## Cd₄MnSe₄Te (I-4, no. 82)
PBEsol+SOC results
highest spin moment of any atom: 4.267 μ_B
magnitude of the largest atomic orbital magnetic moment: 0.012 μ_B